{"compound": "amorphous InZnO_x (In/Zn = 2/1)", "system": "In atom (neighbours O at 2.11, 2.11, 2.18, 2.19 and 2.32 Å; H at 1.97 Å; nearest metal In at 3.22 Å; 1.97 Å from the defect) at an O vacancy holding one H (charge -1; as H on metal; the missing O was bonded to 3 In; nearest metals In at 1.7 Å, In at 2.3 Å, In at 2.5 Å, In at 3.0 Å and In at 3.0 Å)", "method": "DFT (r2SCAN)", "remark": "not checked against measurements; a learned potential made the glass; the structure isn't a minimum in HSE06; it may ionize in a larger cell; metals trap two of the electrons, and in HSE06 such forms are almost never as stable as charge +1; without the cell's charged background, about 0.2 eV higher per unit of positive charge; with the core hole its sign may differ", "initial-state In 1s core-level binding energy shift relative to the In average in the defect-free film [eV]": 0.15, "defect-induced initial-state shift in the In 1s binding energy of the same atom [eV]": -0.35}